Q: What does DFT (PBEsol) give for V on Ru's site at the prismatic ⟨a⟩ edge dislocation in Ru (P63/mmc) (Burgers vector 1/3⟨11-20⟩, line along [0001], glide plane (1-100), one defect per 8.5 Å of line)?
A: The shortest interatomic distance to V at the core is 2.35 angstrom, the Löwdin atomic charge of V at the dislocation core is 0.34 e, the distance from the dislocation core center to the most stable site is 0.5 angstrom and the excess Voronoi volume of the lowest-energy site, evaluated in the undecorated dislocation core is 3.6 %.

Q: What does r2SCAN meta-GGA give for V on Zr's site at the I2 stacking fault on (0001) in Zr (P63/mmc)?
A: The nearest-neighbour distance of V at the site closest to the fault plane is 3.123 angstrom, the dNN(V) far from the fault is 3.075 angstrom and the relaxation volume at a bulk-like site far from the fault plane is -7.3 Å³.

Q: What does r2SCAN meta-GGA give for an excess V atom in non-crystalline SiO₂ (q = +1, average of the lowest-energy sites of the cells) (remark: this method missed its lab check; a learned potential made the glass)?
A: The distance between V and the closest atom is 2.19 angstrom.

Task: estimate the r2SCAN meta-GGA result for substitutional V solute on the Ti site at the (0001) deformation fault (I2) in hexagonal Ti (titanium) (P6₃/mmc, #194) (remark: an electronic state is unsure; this method probably overstates the magnetism).
Answer: nearest-neighbour distance of V at the site closest to the fault plane 2.878 angstrom, dNN(V) far from the fault 2.847 angstrom and relaxation volume at a bulk-like site far from the fault plane -2.3 Å³